First-principles data

* tetragonal (P42/nmc) HfO2 with Ca on 3.12% of the cation sites, compensating vacancies on 1.56% of the O sites and uncompensated vacancies on 3.12% of the O sites, stress-free, one quasi-random Hf31CaO61 cell: DFT (PBEsol) (remark: not checked against measurements; the tetragonal cell is distorted, and is tetragonal only on average) mean optical permittivity 5.49
* t-phase Hf₀.₅Zr₀.₅O₂ (space group P42/nmc) with 6.25 cation% Sn, epitaxially strained to the (111) plane of the polar phase at -2% biaxial strain, in its own lowest-energy orientation, single Hf₁₅Zr₁₅Sn₂O₆₄ SQS: DFT-LDA (remark: not checked against measurements; the tetragonal cell is distorted, and is tetragonal only on average) mean optical permittivity 5.22
* tetragonal (P42/nmc) HfO2 with Sc on 6.25% of the cation sites and P on 6.25% of the cation sites, stress-free, one quasi-random Hf28Sc2P2O64 cell: hybrid DFT (HSE06) (remark: not checked against measurements; the tetragonal cell is distorted, and is tetragonal only on average; the cell is held, and may deform if free) mean optical permittivity 4.30
* silicon and titanium co-doped ZrO₂, monoclinic P21/c polymorph, 3.12% and 3.12% of cation sites respectively, zero pressure, one Zr₃₀SiTiO₆₄ SQS: r²SCAN+rVV10 (remark: not checked against measurements) mean optical permittivity 4.86
* Sr,Nb-codoped polar orthorhombic ZrO₂ (Pca2₁) with 3.12% Sr and 6.25% Nb on the cation sites, zero pressure, one Zr₂₉Nb₂SrO₆₄ SQS: r²SCAN+rVV10 (remark: not checked against measurements) mean optical permittivity 5.12
* yttrium and phosphorus co-doped HfO₂, monoclinic P21/c polymorph, 3.12% and 3.12% of cation sites respectively, zero pressure, one Hf₃₀YPO₆₄ SQS: r²SCAN+rVV10 (remark: not checked against measurements) mean optical permittivity 4.45
* aluminum and molybdenum co-doped HfO₂, monoclinic P21/c polymorph, 6.25% and 3.12% of cation sites respectively, zero pressure, one Hf₂₉Al₂MoO₆₄ SQS: DFT (r2SCAN) (remark: not checked against measurements) mean optical permittivity 4.60
* scandium and phosphorus co-doped Hf₀.₅Zr₀.₅O₂, monoclinic P21/c polymorph, 9.38% and 9.38% of cation sites respectively, zero pressure, one Hf₁₃Zr₁₃Sc₃P₃O₆₄ SQS: DFT-LDA (remark: not checked against measurements) mean optical permittivity 4.85
* Hf₀.₅Zr₀.₅O₂ in the tetragonal P42/nmc structure with Sc replacing 6.25% of the cations and Cl replacing 3.12% of the anions, zero pressure, one Hf₁₅Zr₁₅Sc₂O₆₂Cl₂ SQS: DFT-LDA (remark: not checked against measurements; the tetragonal cell is distorted, and is tetragonal only on average) mean optical permittivity 5.35
* Y,Mo-codoped polar orthorhombic Hf₀.₅Zr₀.₅O₂ (Pca2₁) with 12.5% Y and 6.25% Mo on the cation sites, zero pressure, one Hf₁₃Zr₁₃Y₄Mo₂O₆₄ SQS: r²SCAN+rVV10 (remark: not checked against measurements) mean optical permittivity 4.98
* polar orthorhombic (Pca21) Hf₀.₂₅Zr₀.₇₅O₂ with Al on 6.25% of the cation sites and compensating vacancies on 1.56% of the O sites, zero pressure, one Zr₂₃Hf₇Al₂O₆₃ SQS: DFT-LDA (remark: not checked against measurements) mean optical permittivity 5.30
* tetragonal (P42/nmc) ZrO2 with Al on 12.5% of the cation sites and compensating vacancies on 3.12% of the O sites, with the dopants clustered on neighbouring sites, stress-free, Zr28Al4O62 cell: DFT-LDA (remark: not checked against measurements; the tetragonal cell is distorted, and is tetragonal only on average) mean optical permittivity 5.22